CmS<sub>2</sub> (P2<sub>1</sub>/m), under uniaxial strain of +0.8% in the [001] direction by DFT (PBEsol) => largest Cm–neighbour separation in the first coordination sphere 2.906 Å, mean strain normal to the load axis -0.153 %